[r2SCAN-D4//PBE0-D3(BJ)] gas-phase reaction Ba(NEtMe)2 → BaH(NEtMe) + MeN=CHMe (remark: not checked against measurements): enthalpy of reaction at 298 K = 155.8 kJ/mol
[r2SCAN+rVV10] rhombohedral germanium(II) telluride, Hf-on-Ge substitution: nearest-neighbor Hf-Te distance (charge state +2) = 2.91 angstrom, Hf dopant offset from the lattice site at q = +2 = 0.42 angstrom